Compound, Symmetry, Theory, Calculated band gap with spin-orbit coupling [eV]
SrCo₄Sb₁₂, Im3̄, r2SCAN, 0.00